DFT results

crystal	space group	theory	bulk layer spacing d [Å]	minimum interatomic separation between neighbouring layers [Å]
tungsten sulfide selenide	P$\bar{3}$m1, No. 164	r²SCAN+rVV10	6.41	3.62
copper indium phosphorus sulfide	Cc, No. 9	r²SCAN+rVV10	6.55	3.30
ClErH$_2$O$_2$	P2$_1$/m, No. 11	r²SCAN+rVV10	6.28	2.45
Ba$_3$Cu	Cmcm, No. 63	r²SCAN+rVV10	7.27	4.47
monoamminelithium chloride	Cmc2$_1$, No. 36	r²SCAN+rVV10	6.49	2.59
CuGeS$_3$	P2$_1$/m, No. 11	r²SCAN+rVV10	4.61	3.07
monoclinic Dy(NO3)3	P2_1/c	r²SCAN+rVV10	10.84	2.91
Ni2Se2BrCl	Pmm2	r²SCAN+rVV10	7.06	3.64